orthorhombic Hg2CdSe2S (Imm2, no. 44) | r2SCAN+rVV10 | theoretical density 7.05 g/cm³ | E_compound − E_competing phases 38 meV/atom | crystal binding energy relative to isolated atoms 2.28 eV atom⁻¹
Pb15TiO17 (Pmm2) | at 0 K, r2SCAN+rVV10 | largest component of the clamped Pockels tensor 1.19 pm/V | max. n³r^S 17.4 pm/V | n³r^S/ε in the optimum orientation (ε ∥ applied field) 1.44 pm/V
rhombohedral Li2ZrWO6(10-14) (R3, no. 146) | PBEsol | surface formation energy 1.3 J/m²
orthorhombic Zr2Ni3 (Fdd2, no. 43) | phonons alone in r2SCAN, at 300 K | conduction-electron mean free path at 300 K calculated with r2SCAN plus any correction for spin-orbit interaction 2.6 nm | phonon-limited electrical resistivity at 300 K 95.82 μΩ-cm [experiment: Zr2Ni3 (amorphous): resistivity 175 μΩ cm]
orthorhombic LaMnN2 (Pmmn, no. 59) | r2SCAN | shear modulus 93 GPa | Young's modulus (Y) 235 GPa
GaAlAsP (R3m), temperature: 300 | Boltzmann equation in the hybrid HSE06 | mean phonon thermal conductivity at 300 K from Boltzmann transport with the HSE06 hybrid functional 50.99 W m-1 K-1 | lattice contribution to the thermal conductivity at 300 K, minimized over direction (Boltzmann equation, HSE06 hybrid functional) 46.88 W m-1 K-1 | ratio of κL along the most conductive direction to that along the least conductive at 300 K (Boltzmann transport, HSE06) 1.13 | mean relative phonon linewidth at 300 K (BTE, HSE06) 0.46 % | ratio of coherences' conductivity κC to total lattice thermal conductivity at 300 K (Boltzmann equation, HSE06) 0.15 %
tetragonal Ag2BeSiS4 (I-4, no. 82) | r2SCAN | theoretical density 4.14 g/cm³ | E_compound − E_competing phases -3 meV/atom | crystal binding energy relative to isolated atoms 3.91 eV atom⁻¹
Ca4Bi2O (I4/mmm) | a fit to the RPA's screening (on r2SCAN's bands) | inverse screening radius 1.18 Å⁻¹